formula & symmetry & theory & calculated least direct gap [eV] & calculated band gap with spin-orbit coupling [eV] \\
\hline
orthorhombic RhTaO₄ & Pna2₁ & DFT-HSE06 & 2.98 & 2.91 \\
tetragonal La₂WO₆ & I4₁/acd & DFT-HSE06 & 4.73 & 4.57 \\